[r²SCAN] Li8PbO6 in R-3, (2-1-16) surface, ending in O over Li3O2: occupied surface-state energy referenced to the valence band top = 0.34 eV, offset of the empty surface band minimum below the bulk CBM = 0.39 eV, direction-averaged surface stress (tensile positive) = 0.5 N/m
[r²SCAN] y-Y₂Si₂O₇(103) surface, Si (out of SiO₂) termination above a half layer of Y₂O₃, 2 O (out of SiO₂) and SiO₂: occupied surface-state energy referenced to the valence band top = 1.02 eV, offset of the empty surface band minimum below the bulk CBM = 2.05 eV, direction-averaged surface stress (tensile positive) = 0.8 N/m
[r²SCAN] orthorhombic Ca₃Sn₂O₇(100) surface in Cmc2₁, O termination above Ca: occupied surface-state energy referenced to the valence band top = 0.26 eV, direction-averaged surface stress (tensile positive) = 0.7 N/m
[r²SCAN] SrSi2O5 in Cmce, (110) surface, ending in half a plane of Si2O4 over SrSiO3, SrSiO3 and Si2O4: occupied surface-state energy referenced to the valence band top = 0.41 eV, offset of the empty surface band minimum below the bulk CBM = 0.11 eV, direction-averaged surface stress (tensile positive) = -0.1 N/m
[r²SCAN+rVV10] tetragonal ordered Ba₀.₇₅Sr₀.₂₅S(110) surface in P4/mmm, Ba₃SrS₄ termination above Ba₃SrS₄: occupied surface-state energy referenced to the valence band top = 0.19 eV, direction-averaged surface stress (tensile positive) = 0.8 N/m
[r²SCAN] monoclinic MoTe₂O₇(011) surface in P2₁/c, a half layer of O termination above Te: occupied surface-state energy referenced to the valence band top = 0.41 eV, direction-averaged surface stress (tensile positive) = 0.3 N/m
[r²SCAN] anti-bixbyite Mg₃N₂(201) surface, a half layer of Mg termination above Mg (out of Mg₂N), N, MgN (out of Mg₂N), a half layer of Mg and Mg: occupied surface-state energy referenced to the valence band top = 0.29 eV, offset of the empty surface band minimum below the bulk CBM = 0.75 eV, direction-averaged surface stress (tensile positive) = -0.6 N/m
[r²SCAN+U] tetragonal GaCrTeO₆(110) surface in P4₂nm, 3 O termination above Ga₂Cr₂Te₂O₆: occupied surface-state energy referenced to the valence band top = 0.20 eV, offset of the empty surface band minimum below the bulk CBM = 1.24 eV, direction-averaged surface stress (tensile positive) = 0.8 N/m
[r²SCAN+U] monoclinic Ni₂V₂O₇(001) surface in P2₁/c, O (out of NiVO) termination above a half layer of O, NiV (out of NiVO) and O: occupied surface-state energy referenced to the valence band top = 0.47 eV, direction-averaged surface stress (tensile positive) = 0.6 N/m
[r²SCAN+rVV10] cubic BaGe₂S₅(100) surface in Fd3̄m, S termination above 2 S (out of Ge₂S₂), a half layer of Ba, 2 Ge (out of Ge₂S₂) and 4 S: occupied surface-state energy referenced to the valence band top = 0.95 eV, direction-averaged surface stress (tensile positive) = 0.3 N/m
[r²SCAN] monoclinic Ag₂VO₂(PO₄) in C2/m, (100) surface, O termination above O: occupied surface-state energy referenced to the valence band top = 0.27 eV, direction-averaged surface stress (tensile positive) = 0.2 N/m
[r²SCAN+rVV10] orthorhombic SrLaAuTe₂S(011) surface in Cmcm, Au (out of AuTe) termination above Te (out of AuTe) and S: occupied surface-state energy referenced to the valence band top = 0.41 eV, direction-averaged surface stress (tensile positive) = 0.7 N/m
[r²SCAN] scheelite-type LiScF₄(101) surface, F termination above F, Li and F: occupied surface-state energy referenced to the valence band top = 0.53 eV, direction-averaged surface stress (tensile positive) = 0.5 N/m
[r²SCAN] tetragonal GdZnAsO(102) surface in P4/nmm, ZnO termination above As: occupied surface-state energy referenced to the valence band top = 0.32 eV, direction-averaged surface stress (tensile positive) = 1.3 N/m
[r²SCAN] orthorhombic NbVO₅(101) surface in Pnma, a half layer of O termination above Nb: occupied surface-state energy referenced to the valence band top = 0.41 eV, direction-averaged surface stress (tensile positive) = -0.6 N/m
[r²SCAN+rVV10] triclinic ordered GeSe₀.₈₇₅S₀.₁₂₅(1̄12) surface in P1̄, Se₃S termination above 4 Se: occupied surface-state energy referenced to the valence band top = 0.12 eV, direction-averaged surface stress (tensile positive) = 0.2 N/m
[r²SCAN] LaYS3 in P21/m, (10-1) surface, ending in S (out of LaS) over S, Y, La (out of LaS) and S: occupied surface-state energy referenced to the valence band top = 0.34 eV, direction-averaged surface stress (tensile positive) = 0.5 N/m
[r²SCAN+rVV10] monoclinic Ba₂GeSe₄(001) surface in P2₁/m, Ba termination above Se: occupied surface-state energy referenced to the valence band top = 0.15 eV, direction-averaged surface stress (tensile positive) = 0.3 N/m
[r²SCAN+U] MnAlF5 in Cmcm, (001) surface, ending in half a plane of AlF over 2 F: occupied surface-state energy referenced to the valence band top = 0.11 eV, direction-averaged surface stress (tensile positive) = 1.0 N/m
[r²SCAN] Cs2KRh(CN)6 in P21/c, (10-1) surface, ending in N over CN and CN: occupied surface-state energy referenced to the valence band top = 0.52 eV, direction-averaged surface stress (tensile positive) = -0.2 N/m
[r²SCAN+U] MgNiO3 in R-3, (10-14) surface, ending in O over 2 O: occupied surface-state energy referenced to the valence band top = 0.83 eV, offset of the empty surface band minimum below the bulk CBM = 0.33 eV, direction-averaged surface stress (tensile positive) = 2.1 N/m
[r²SCAN+U] rhombohedral Fe₂(SO₄)₃(0001) surface in R3̄, Fe termination above 3 O: occupied surface-state energy referenced to the valence band top = 0.27 eV, offset of the empty surface band minimum below the bulk CBM = 0.35 eV, direction-averaged surface stress (tensile positive) = -0.5 N/m
[r²SCAN] monoclinic BaY₄Si₅O₁₇(010) surface in P2₁/m, a half layer of O termination above O and Y: occupied surface-state energy referenced to the valence band top = 0.85 eV, offset of the empty surface band minimum below the bulk CBM = 0.20 eV, direction-averaged surface stress (tensile positive) = 0.8 N/m
[r²SCAN+rVV10] BaLaAgSe3 in Cmcm, (001) surface, ending in half a plane of BaAgSe over Se: occupied surface-state energy referenced to the valence band top = 0.23 eV, direction-averaged surface stress (tensile positive) = -0.1 N/m